- monoclinic ZnRuO₄ (P2/c): HSE06 hybrid DFT calculated least direct gap 1.28 eV, calculated band gap with spin-orbit coupling 1.18 eV
- tetragonal PbPdF₄ (I4/mcm): HSE06 hybrid DFT calculated least direct gap 3.34 eV
- orthorhombic Ca₅In₂Sb₆ (Pbam): HSE06 hybrid DFT calculated least direct gap 0.63 eV [experimental value: band gap 0.64 eV (orthorhombic)]
- monoclinic Cd₃Se₂S (Cc): HSE06 hybrid DFT calculated least direct gap 1.64 eV, density 5.26 g/cm³, energy above competing phases 4 meV/atom
- tetragonal Zn₂SnS₄ (I4̄2m): HSE06 hybrid DFT calculated least direct gap 2.89 eV, calculated band gap with spin-orbit coupling 2.88 eV, density 3.90 g/cm³, energy above competing phases 36 meV/atom
- orthorhombic Mg₂CdTeSe₂ (Cmc2₁): HSE06 hybrid DFT calculated least direct gap 2.82 eV
- Na2CrO4 (Cmcm): HSE06 hybrid DFT calculated least direct gap 4.27 eV
- InAl11O17 (P63/mmc): HSE06 hybrid DFT calculated least direct gap 4.80 eV, calculated band gap with spin-orbit coupling 4.72 eV, density 3.67 g/cm³, energy above competing phases 29 meV/atom
- olivine-type beryllium aluminum oxide: HSE06 hybrid DFT calculated least direct gap 8.33 eV [experimental value: band gap 9.0 eV (approximate value)]
- Sr2CaBN3 (P4/mmm): HSE06 hybrid DFT calculated least direct gap 1.75 eV, calculated band gap with spin-orbit coupling 1.74 eV, density 3.84 g/cm³, energy above competing phases 16 meV/atom
- tetragonal CoSb₂O₄ (P4₂/mbc): r2SCAN meta-GGA calculated least direct gap 0.97 eV
- orthorhombic Ru₂Sn₃: HSE06 hybrid DFT calculated least direct gap 0.21 eV
- Gd3ScO6 (Cmc21): HSE06 hybrid DFT calculated least direct gap 5.23 eV, calculated band gap with spin-orbit coupling 5.21 eV
- Cu2MoO5 (C2/m): HSE06 hybrid DFT calculated least direct gap 3.16 eV
- monoclinic SrZnB₂O₅ (C2): HSE06 hybrid DFT calculated least direct gap 6.06 eV, calculated band gap with spin-orbit coupling 5.53 eV
- Ag3SbO4 (P4122): HSE06 hybrid DFT calculated least direct gap 1.45 eV, density 7.48 g/cm³, energy above competing phases 20 meV/atom
- cubic Cd₂Ge₃O₈ (P4₃32): HSE06 hybrid DFT calculated least direct gap 3.65 eV
- cubic Rb₆MgCl₈ (Fm3̄m): HSE06 hybrid DFT calculated least direct gap 5.91 eV
- rhombohedral SrThN₂ (R3̄m): HSE06 hybrid DFT calculated least direct gap 1.90 eV
- Gd2Ti2O5Te2 (I4/mmm): HSE06 hybrid DFT calculated least direct gap 0.29 eV, density 6.00 g/cm³, energy above competing phases 33 meV/atom
- monoclinic SrLaNiRuO₆ (Pc): HSE06 hybrid DFT calculated least direct gap 2.67 eV
- orthorhombic CaTi₂SnO₆ (Pmc2₁): HSE06 hybrid DFT calculated least direct gap 2.70 eV, calculated band gap with spin-orbit coupling 2.52 eV
- monoclinic CaGe₃Se₄ (Pm): HSEsol calculated least direct gap 0.82 eV, density 5.06 g/cm³
- monoclinic La₃RhO₆ (P2₁/c): HSE06 hybrid DFT calculated least direct gap 3.57 eV, calculated band gap with spin-orbit coupling 3.42 eV, density 7.02 g/cm³, energy above competing phases 114 meV/atom
- tetragonal SrSn₃Te₄ (P4/mmm): HSE06 hybrid DFT calculated least direct gap 0.53 eV, calculated band gap with spin-orbit coupling 0.27 eV
- scheelite-type silver perrhenate: r2SCAN+rVV10 calculated least direct gap 2.42 eV
- orthorhombic Ti₃GeO₈ (C222): HSE06 hybrid DFT calculated least direct gap 3.97 eV
- tetragonal Cs₃MgH₅ (I4/mcm): HSE06 hybrid DFT calculated least direct gap 3.47 eV
- Ga4GeO7 (Pmn21): r2SCAN meta-GGA calculated least direct gap 3.56 eV
- orthorhombic PtGeSe (Pca2₁): r2SCAN+rVV10 calculated least direct gap 1.22 eV
- tetragonal ordered ZnTe₀.₅Se₀.₅ (I4̄2d): HSE06 hybrid DFT calculated least direct gap 2.22 eV [experimental value: ZnTe0.5Se0.5 (alloy, F-43m): band gap 2.3 eV]
- stannite-type copper magnesium tin selenide: HSE06 hybrid DFT calculated least direct gap 0.95 eV, calculated band gap with spin-orbit coupling 0.88 eV